Calculated properties

Task: estimate the r2SCAN+rVV10 result for monoclinic C8H14N2O5 (space group Cc).
Answer: electron density-of-states effective mass 8.5 m0, conduction band effective density of states Nc at 300 K 6.3e+20 cm^-3, E_CB2 − E_CB1 0.00 eV, hole mass 3.4 m0, density of states effective mass of holes 4.5 m0 and 300 K effective density of valence-band states NV 2.4e+20 cm^-3

Q: What does r2SCAN give for monoclinic Ca1 Cl1 O2 Y1 (space group C2/m)?
A: The electron density-of-states effective mass is 0.47 m0, the conduction band effective density of states Nc at 300 K is 8e+18 cm^-3, the E_CB2 − E_CB1 is 1.32 eV, the hole mass is 3.0 m0, the density of states effective mass of holes is 3.9 m0 and the 300 K effective density of valence-band states NV is 2e+20 cm^-3.

Task: estimate the r2SCAN result for YAl3C3 (space group P63/mmc).
Answer: electron density-of-states effective mass 0.86 m0, conduction band effective density of states Nc at 300 K 2e+19 cm^-3, E_CB2 − E_CB1 0.16 eV, hole mass 0.37 m0, density of states effective mass of holes 0.53 m0 and 300 K effective density of valence-band states NV 9.6e+18 cm^-3

Q: What does r2SCAN give for tetragonal Au2 O2 Sr1 (space group I41/amd)?
A: The electron density-of-states effective mass is 0.22 m0, the conduction band effective density of states Nc at 300 K is 2.6e+18 cm^-3, the E_CB2 − E_CB1 is 0.17 eV, the hole mass is 1.1 m0, the density of states effective mass of holes is 1.8 m0 and the 300 K effective density of valence-band states NV is 5.9e+19 cm^-3.

Task: estimate the r2SCAN result for Ca5P8 (space group C2/m).
Answer: electron density-of-states effective mass 1.3 m0, conduction band effective density of states Nc at 300 K 3.5e+19 cm^-3, E_CB2 − E_CB1 0.38 eV, hole mass 0.76 m0, density of states effective mass of holes 1.4 m0 and 300 K effective density of valence-band states NV 4.3e+19 cm^-3

Task: estimate the r2SCAN+rVV10 result for triclinic C36H12F4N4 (space group P-1).
Answer: electron density-of-states effective mass 4.1 m0, conduction band effective density of states Nc at 300 K 2.1e+20 cm^-3, E_CB2 − E_CB1 2.17 eV, hole mass 2.8 m0, density of states effective mass of holes 3.8 m0 and 300 K effective density of valence-band states NV 1.9e+20 cm^-3

Task: estimate the r2SCAN result for orthorhombic Cu2 Li1 O2 (space group Pnma).
Answer: electron density-of-states effective mass 12 m0, conduction band effective density of states Nc at 300 K 1e+21 cm^-3, ΔE to next CB (same spin) 0.00 eV, hole mass 2.7 m0, density of states effective mass of holes 4.2 m0 and 300 K effective density of valence-band states NV 2.1e+20 cm^-3

Q: What does r2SCAN+rVV10 give for tetragonal Br2 Cs1 Rb1 (space group P4/mmm)?
A: The electron density-of-states effective mass is 0.39 m0, the conduction band effective density of states Nc at 300 K is 6e+18 cm^-3, the E_CB2 − E_CB1 is 0.74 eV, the hole mass is 2.2 m0, the density of states effective mass of holes is 15 m0 and the 300 K effective density of valence-band states NV is 1.5e+21 cm^-3.

Q: What does r2SCAN+rVV10 give for trigonal Cd1 Se1 Te1 Zn1 (space group P3m1)?
A: The electron density-of-states effective mass is 0.10 m0, the conduction band effective density of states Nc at 300 K is 8e+17 cm^-3, the E_CB2 − E_CB1 is 2.19 eV, the hole mass is 0.75 m0, the density of states effective mass of holes is 1.4 m0 and the 300 K effective density of valence-band states NV is 4.2e+19 cm^-3.

Task: estimate the r2SCAN result for orthorhombic O9 Sr4 Ta2 (space group Pbcn).
Answer: electron density-of-states effective mass 0.69 m0, conduction band effective density of states Nc at 300 K 1.5e+19 cm^-3, E_CB2 − E_CB1 0.26 eV, hole mass 14 m0, density of states effective mass of holes 8.2 m0 and 300 K effective density of valence-band states NV 5.9e+20 cm^-3

Q: What does r2SCAN+rVV10 give for monoclinic Br6 Fr1 Tl5 (space group C2/m)?
A: The electron density-of-states effective mass is 0.59 m0, the conduction band effective density of states Nc at 300 K is 1.1e+19 cm^-3, the E_CB2 − E_CB1 is 0.40 eV, the hole mass is 1.0 m0, the density of states effective mass of holes is 1.4 m0 and the 300 K effective density of valence-band states NV is 4.1e+19 cm^-3.

Task: estimate the r2SCAN+U result for K3Ni2AsO6 (space group C2/m).
Answer: electron density-of-states effective mass 0.46 m0, conduction band effective density of states Nc at 300 K 7.9e+18 cm^-3, ΔE to next CB (same spin) 0.69 eV, hole mass 12 m0, density of states effective mass of holes 12 m0 and 300 K effective density of valence-band states NV 1.1e+21 cm^-3

Q: What does r2SCAN give for orthorhombic Ba2 In1 O5 Y1 (space group Cmc21)?
A: The electron density-of-states effective mass is 0.42 m0, the conduction band effective density of states Nc at 300 K is 6.8e+18 cm^-3, the E_CB2 − E_CB1 is 0.82 eV, the hole mass is 6.5 m0, the density of states effective mass of holes is 4.9 m0 and the 300 K effective density of valence-band states NV is 2.7e+20 cm^-3.

Task: estimate the r2SCAN result for K2CuRhCl6 (space group Fm-3m).
Answer: electron density-of-states effective mass 1.1 m0, conduction band effective density of states Nc at 300 K 2.7e+19 cm^-3, E_CB2 − E_CB1 1.85 eV, hole mass 0.65 m0, density of states effective mass of holes 6.7 m0 and 300 K effective density of valence-band states NV 4.4e+20 cm^-3

Task: estimate the r2SCAN+U result for trigonal Co1 Mn1 O6 W1 (space group P-31c).
Answer: electron density-of-states effective mass 2.5 m0, conduction band effective density of states Nc at 300 K 1e+20 cm^-3, ΔE to next CB (same spin) 0.03 eV, energy separation to the opposite-spin conduction band minimum 0.45 eV, hole mass 2.7 m0 and density of states effective mass of holes 3.2 m0

Task: estimate the r2SCAN+rVV10 result for monoclinic Ca1 O7 Ta2 Tl2 (space group C2/m).
Answer: electron density-of-states effective mass 1.1 m0, conduction band effective density of states Nc at 300 K 3e+19 cm^-3, E_CB2 − E_CB1 0.13 eV, hole mass 1.2 m0, density of states effective mass of holes 2.1 m0 and 300 K effective density of valence-band states NV 7.9e+19 cm^-3

Q: What does r2SCAN give for Cs2RbInF6 (space group Fm-3m)?
A: The electron density-of-states effective mass is 0.51 m0, the conduction band effective density of states Nc at 300 K is 9.1e+18 cm^-3, the E_CB2 − E_CB1 is 2.08 eV, the hole mass is 2.6 m0, the density of states effective mass of holes is 16 m0 and the 300 K effective density of valence-band states NV is 1.7e+21 cm^-3.

Q: What does r2SCAN give for hexagonal H1 Ho1 Se1 (space group P-6m2)?
A: The electron density-of-states effective mass is 0.29 m0, the conduction band effective density of states Nc at 300 K is 3.8e+18 cm^-3, the E_CB2 − E_CB1 is 1.99 eV, the hole mass is 0.24 m0, the density of states effective mass of holes is 0.30 m0 and the 300 K effective density of valence-band states NV is 4.2e+18 cm^-3.

Task: estimate the r2SCAN+U result for monoclinic Br8 Cd1 Tl2 U1 (space group P2/m).
Answer: electron density-of-states effective mass 8.2 m0, conduction band effective density of states Nc at 300 K 5.9e+20 cm^-3, ΔE to next CB (same spin) 0.00 eV, energy separation to the opposite-spin conduction band minimum 1.01 eV, hole mass 3.2 m0 and density of states effective mass of holes 2.7 m0

Q: What does r2SCAN+rVV10 give for cubic Rb3 Sb1 Se4 (space group I-43m)?
A: The electron density-of-states effective mass is 0.76 m0, the conduction band effective density of states Nc at 300 K is 1.7e+19 cm^-3, the E_CB2 − E_CB1 is 1.98 eV, the hole mass is 2.0 m0, the density of states effective mass of holes is 3.8 m0 and the 300 K effective density of valence-band states NV is 1.8e+20 cm^-3.

Q: What does r2SCAN give for Na3Li5Br8 (space group R-3m)?
A: The electron density-of-states effective mass is 0.35 m0, the conduction band effective density of states Nc at 300 K is 5.2e+18 cm^-3, the E_CB2 − E_CB1 is 1.01 eV, the hole mass is 2.0 m0, the density of states effective mass of holes is 7.4 m0 and the 300 K effective density of valence-band states NV is 5e+20 cm^-3.

Task: estimate the r2SCAN result for MgCdS2 (space group Cm).
Answer: electron density-of-states effective mass 0.24 m0, conduction band effective density of states Nc at 300 K 3e+18 cm^-3, E_CB2 − E_CB1 1.55 eV, hole mass 1.1 m0, density of states effective mass of holes 1.7 m0 and 300 K effective density of valence-band states NV 5.6e+19 cm^-3

Task: estimate the r2SCAN+rVV10 result for NaZn2InTe4 (space group I-42m).
Answer: electron density-of-states effective mass 0.15 m0, conduction band effective density of states Nc at 300 K 1.4e+18 cm^-3, E_CB2 − E_CB1 1.27 eV, hole mass 0.76 m0, density of states effective mass of holes 1.6 m0 and 300 K effective density of valence-band states NV 5.3e+19 cm^-3

Task: estimate the r2SCAN+rVV10 result for monoclinic Ba1 Br5 Cu1 (space group C2/c).
Answer: electron density-of-states effective mass 2.3 m0, conduction band effective density of states Nc at 300 K 8.5e+19 cm^-3, E_CB2 − E_CB1 0.28 eV, hole mass 0.89 m0, density of states effective mass of holes 1.2 m0 and 300 K effective density of valence-band states NV 3.1e+19 cm^-3

Q: What does r2SCAN+rVV10 give for triclinic C7H7Cl5Ru (space group P-1)?
A: The electron density-of-states effective mass is 8.9 m0, the conduction band effective density of states Nc at 300 K is 6.6e+20 cm^-3, the E_CB2 − E_CB1 is 0.17 eV, the hole mass is 9.6 m0, the density of states effective mass of holes is 7.6 m0 and the 300 K effective density of valence-band states NV is 5.2e+20 cm^-3.

Task: estimate the r2SCAN result for monoclinic N3 P1 Si1 (space group Cc).
Answer: electron density-of-states effective mass 1.2 m0, conduction band effective density of states Nc at 300 K 3.2e+19 cm^-3, E_CB2 − E_CB1 0.31 eV, hole mass 2.0 m0, density of states effective mass of holes 3.6 m0 and 300 K effective density of valence-band states NV 1.7e+20 cm^-3

Task: estimate the r2SCAN result for trigonal Ga1 I1 Mg1 O6 (space group P-31c).
Answer: electron density-of-states effective mass 0.45 m0, conduction band effective density of states Nc at 300 K 7.6e+18 cm^-3, E_CB2 − E_CB1 0.89 eV, hole mass 7.7 m0, density of states effective mass of holes 15 m0 and 300 K effective density of valence-band states NV 1.4e+21 cm^-3

Q: What does r2SCAN+U give for monoclinic Co1 F4 Na1 (space group P21/c)?
A: The electron density-of-states effective mass is 46 m0, the conduction band effective density of states Nc at 300 K is 7.7e+21 cm^-3, the ΔE to next CB (same spin) is 0.00 eV, the hole mass is 20 m0, the density of states effective mass of holes is 17 m0 and the 300 K effective density of valence-band states NV is 1.8e+21 cm^-3.

Task: estimate the r2SCAN+rVV10 result for trigonal Cl6 Fr2 Pa1 (space group P-3m1).
Answer: electron density-of-states effective mass 11 m0, conduction band effective density of states Nc at 300 K 9.6e+20 cm^-3, ΔE to next CB (same spin) 0.00 eV, energy separation to the opposite-spin conduction band minimum 0.40 eV, density of states effective mass of holes 19 m0 and 300 K effective density of valence-band states NV 2.1e+21 cm^-3

Q: What does r2SCAN+rVV10 give for rhombohedral Se8 Ti1 Zr3 (space group R-3m)?
A: The electron density-of-states effective mass is 0.71 m0, the conduction band effective density of states Nc at 300 K is 1.5e+19 cm^-3, the E_CB2 − E_CB1 is 0.05 eV, the hole mass is 0.30 m0, the density of states effective mass of holes is 0.78 m0 and the 300 K effective density of valence-band states NV is 1.7e+19 cm^-3.

Task: estimate the r2SCAN+rVV10 result for monoclinic As1 Cd1 I3 Zn2 (space group Pm).
Answer: electron density-of-states effective mass 0.17 m0, conduction band effective density of states Nc at 300 K 1.7e+18 cm^-3, E_CB2 − E_CB1 0.69 eV, hole mass 0.49 m0, density of states effective mass of holes 0.88 m0 and 300 K effective density of valence-band states NV 2.1e+19 cm^-3

Q: What does r2SCAN give for cubic Ga1 Mn1 Rh1 Ta1 (space group F-43m)?
A: The electron density-of-states effective mass is 2.9 m0, the conduction band effective density of states Nc at 300 K is 1.2e+20 cm^-3, the E_CB2 − E_CB1 is 0.05 eV, the hole mass is 0.41 m0, the density of states effective mass of holes is 0.81 m0 and the 300 K effective density of valence-band states NV is 1.8e+19 cm^-3.